DFT results

According to r2SCAN+rVV10, Cu2P2Zr (P-3m1, no. 164) has a mean atomic volume of 15.3 Å³ per atom.
At the r2SCAN meta-GGA level, the (010) facet of alpha-PbO2-type magnesium difluoride shows a surface energy γ of 0.89 J m⁻².
At the r2SCAN+rVV10 level, the (10-11) facet of AgBaBi (P6_3/mmc, no. 194) shows an ionisation energy of 2.74 eV.
According to r2SCAN+rVV10, fluorite-type rhodium dihydride has a heat of formation of -0.01 eV/atom.
At the r2SCAN meta-GGA level, S4Sc2Zn (Fd-3m, no. 227) shows a mean atomic volume of 20.6 Å³ per atom.
At the r2SCAN meta-GGA level, the (001) facet of BaGeNi (Pnma, no. 62) (nonmagnetic calculation) shows an E_vac − EF of 2.20 eV.
At the HSE06+D3 level, ClFN2Zr2 (P-3m1, no. 164) shows a computed energy gap of 2.99 eV.
At the VASP (LDA) level, Ge knocked out of Si at +1.5% strain shows an atomic displacement threshold energy (Ed) of 8.90 eV, a recombination barrier of 0.644 eV and a pair relaxation volume ΔV_rel of -9.33 Å3.
At the r2SCAN+rVV10 level, PbPdTi (F-43m, no. 216) shows a mass density of 9.86 g/cm^3, a decomposition energy ΔEd (compound minus competing phases) of -2 meV per atom and a cohesive energy Ec of 4.53 eV/atom.
At the HSE (33% exact exchange) defect and phase energies in mass action level, Be-doped GaP (10^15.6 cm⁻³) grown at 750 °C with an anion share of 0 shows a supersaturation in energy terms of -0.931 eV.
At the a learned potential, on a structure that the potential relaxed and DFT didn't level, Sc3As2Se2 (R-3m) shows an equilibrium volume V0 from ML force field relaxation only (no DFT relaxation) of 22.35 Å³ per atom, a MLFF formation energy E_form of the MLFF-optimised structure without DFT re-optimisation of -1.488 eV/atom and a machine-learned force field energy above the hull of competing phases (MLFF-optimised geometry, not optimised by DFT) of 168 meV per atom.
At the r2SCAN meta-GGA level, the (210) facet of AcAlO3 (Pm-3m, no. 221) shows a surface energy γ of 1.62 J m⁻².
According to Quantum ESPRESSO (PBE, charged gate), F|Si5|CN at +2% strain with 20×10¹² holes per cm² has an electric-field-induced band gap shift of -13 meV and a t_CET of 1.78 nm.
At the r2SCAN+rVV10 level, 3R-WS2 (R3m) shows a heat of formation of -0.92 eV/atom. Measurements on WS2 (C7, P63/mmc) find a formation enthalpy of -259.4 kJ/mol, or -0.8962 eV/atom (298.15 K).
At the r2SCAN meta-GGA level, the (010) facet of Au2CsSn (Cmcm, no. 63) shows a surface energy γ of 0.11 J m⁻².
According to our DFT code (PBE-D4), Cd(pyrazine)[Pt(CN)4] has a binding energy of SO2 of 65.2 kJ mol⁻¹, a binding energy of N2O of 34.1 kJ mol⁻¹, a mass density of 1.81 g/cm^3 and a restricting pore diameter of 3.7 angstrom.
According to HSE06 hybrid DFT, AcCsO2 (P-3m1, no. 164) has a computed min. direct gap of 2.98 eV.
At the r2SCAN+rVV10 level, Au2Ga2InSn (R3m, no. 160) shows a magnetization M of 0.00 μ_B/atom.
At the r2SCAN meta-GGA level, CuPdPt (P3m1, no. 156) shows a mean atomic volume of 14.0 Å³ per atom.
At the r2SCAN+rVV10 level, molybdenum borosilicide T2 phase shows a heat of formation of -0.43 eV/atom.
According to r2SCAN+rVV10, SbYZr (I4/mmm, no. 139) has a mean atomic volume of 25.1 Å³ per atom.
At the HSE06 hybrid DFT level, PbMgGe2Cl14 (P-3) shows a computed min. direct gap of 2.85 eV.
According to r2SCAN+rVV10, niobium dioxide bromide (Pbcm, no. 57) has a heat of formation of -2.38 eV/atom.
At the r2SCAN+rVV10 level, PdSe6V2 (C2/m, no. 12) shows a magnetization M of 0.00 μ_B/atom.